Computed values

formula	case	theory	remark	result
gas-phase dissociative electron attachment e⁻ + EtC≡CEt → CH3CH2CC⁻ + C2H5	parent molecule: 3-hexyne	PBE0-D3(BJ)//ωB97X-D3(BJ)	not checked against measurements	thermochemical threshold energy at 0 K 2.57 eV
gas-phase reaction NiF2 → NiF + F	-	optB88-vdW//PBE0-D3(BJ)	-	reaction enthalpy at 298 K 499.6 kJ/mol